Simulation summary

When the reaction O-H* + MgCp2 → O-Mg(C5H5)* + CpH (first ligand exchange) on hydroxylated bixbyite In2O3(111), with 3.4 bridging OH per nm² (1.78 nm² cell) is calculated with transition-state theory on HSE06-D3(BJ)//r²SCAN+rVV10 (remark: r2SCAN+rVV10 missed its lab check on barriers; a higher saddle may lie on the way; a lower path may exist), the lg(k/s⁻¹), adsorbed state → TS, at 100 °C is -5.9, the lg(k/s⁻¹), adsorbed state → TS, at 200 °C is -1.9, the lg(k/s⁻¹), adsorbed state → TS, at 300 °C is 0.6 and the lg(k/s⁻¹), adsorbed state → TS, at 400 °C is 2.4.
When the reaction O-H* + O-SiH2(NEt2)* → (O)2SiH2* + HNEt2 (later ligand exchange; following O-H* + SiH2(NEt2)2 → O-SiH2(NEt2)* + HNEt2; the grafted Si is bonded to one O of the surface) on hydroxylated HfO2(001) of the monoclinic phase, with 7.6 bridging OH groups per nm² (periodic cell with a 1.06 nm² cross section) is calculated with transition-state theory on rev-vdW-DF2//r²SCAN+rVV10 (remark: r2SCAN+rVV10 missed its lab check on barriers), the log₁₀[k(100 °C)/s⁻¹] for the barrier-crossing step is 1.8, the log₁₀[k(200 °C)/s⁻¹] for the barrier-crossing step is 4.1, the log₁₀[k(300 °C)/s⁻¹] for the barrier-crossing step is 5.6 and the log₁₀[k(400 °C)/s⁻¹] for the barrier-crossing step is 6.6.
When the etch step (*Ge)2(*GeH)GeH + H2O(g) → (*Ge)2GeH(OH) + *GeH2 (H2O breaking the Ge-Ge dimer bond) on Ge(100)-(2×1), with one H on each dimer atom (1.28 nm² cell) is calculated with transition-state theory on r²SCAN+rVV10 (remark: this method missed its lab check on barriers), the log₁₀[k(25 °C)/s⁻¹] for reaction from the adsorbed complex is -11.2 and the log₁₀[k(250 °C)/s⁻¹] for reaction from the adsorbed complex is -1.4.
When the reaction O-H* + O-SnMe3* → (O)2SnMe2* + CH4 (later ligand exchange; following O-H* + SnMe4 → O-SnMe3* + CH4; the grafted Sn is bonded to one O of the surface) on amorphous SiO2 with 4.1 OH per nm² (1.45 nm² cell) is calculated with transition-state theory on HSE06-D3(BJ)//r²SCAN+rVV10 with a ωB97M-V cluster correction (remark: r2SCAN+rVV10 missed its lab check on barriers; may be largely strain; one patch of a glass that a learned potential made), the log₁₀[k(100 °C)/s⁻¹] for the barrier-crossing step is -8.5, the log₁₀[k(200 °C)/s⁻¹] for the barrier-crossing step is -4.4, the log₁₀[k(300 °C)/s⁻¹] for the barrier-crossing step is -1.7 and the log₁₀[k(400 °C)/s⁻¹] for the barrier-crossing step is 0.2.
We ran transition-state theory on rev-vdW-DF2//r²SCAN+rVV10 on the etch step (*Ge)(*Si)(*SiH)SiF + HF(g) + H2O(g) → (*Ge)(*Si)SiF2 + *SiH2 + H2O(g) (HF breaking the Si-Si dimer bond, with H2O as the proton's relay; Ge in place of one of the site's Si neighbours) on H-terminated Si(100)-(2×1), one H per dimer atom (lateral cell area of 1.18 nm²) (remark: r2SCAN+rVV10 missed its lab check on barriers) and found that its log10 of the rate coefficient in s⁻¹ for crossing the activation barrier from the adsorbed state, 250 °C is 2.2 and its log10 of the rate coefficient in s⁻¹ for crossing the activation barrier from the adsorbed state, 600 °C is 6.1.
We ran transition-state theory on rev-vdW-DF2//r²SCAN+rVV10 on the reaction GaCH3* → Ga* + CH3* (decomposition of an adsorbed fragment; the group's CH3 moves to a surface Ge atom that is two bonds from its site) bridging the two atoms of one dimer (Si and Si) on otherwise clean Si0.5Ge0.5(001)-(2×1) strained to the Si lattice constant (−2.0%) (2.36 nm² slab cell) (remark: r2SCAN+rVV10 missed its lab check on barriers; one random arrangement of the alloy; the surface rearranged as it relaxed) and found that its log10 k (s⁻¹) for barrier crossing from the initial state of the path, 400 °C is 6.0, its log10 k (s⁻¹) for barrier crossing from the initial state of the path, 600 °C is 7.5, its log10 k (s⁻¹) for barrier crossing from the initial state of the path, 800 °C is 8.4 and its log10 k (s⁻¹) for barrier crossing from the initial state of the path, 1000 °C is 9.1.
We ran transition-state theory on r²SCAN+rVV10 on the ligand transfer F* + Al(C2H5)3 → C2H5* + AlF(C2H5)2, which hands C2H5 to a top Al atom (originally bonded to 2 O and 2 F) on fluorinated (0001)-oriented alpha-phase Al2O3, fluorine areal density 10.2×10¹⁴ cm⁻² (lateral cell area of 1.37 nm²) (remark: this method missed its lab check on barriers; a higher saddle may lie on the way; the products lie above the transition state; the starting site has a lower form) and found that its log10 of the rate coefficient in s⁻¹ for crossing the activation barrier from the adsorbed state, 150 °C is 11.6, its log10 of the rate coefficient in s⁻¹ for crossing the activation barrier from the adsorbed state, 250 °C is 11.8 and its log10 of the rate coefficient in s⁻¹ for crossing the activation barrier from the adsorbed state, 350 °C is 12.0.
When the etch step (*N)2(*NH)SiF + HF(g) + MeOH(g) → (*N)2SiF2···*NH2 + CH3OH(g) (HF adding across the Si-N back bond (to *NH), with MeOH as the proton's relay) on NH2/NH-terminated β-Si3N4(0001) (6.0 NH2/nm², 6.0 NH/nm²) (periodic slab with a lateral area of 1.50 nm²) is calculated with transition-state theory on HSE06-D3(BJ)//r²SCAN+rVV10 (remark: r2SCAN+rVV10 missed its lab check on barriers; a higher saddle may lie on the way; the products lie above the transition state), the log₁₀[k(25 °C)/s⁻¹] for reaction from the adsorbed complex is -10.2, the log₁₀[k(250 °C)/s⁻¹] for reaction from the adsorbed complex is -0.7 and the log₁₀[k(600 °C)/s⁻¹] for reaction from the adsorbed complex is 4.3.